Simulation summary

orthorhombic LaRhC$_2$ (lanthanum rhodium carbide) in Amm2, No. 38 by SevenNet-l3i5 (machine-learned potential) → volume 15.2 Å³ per atom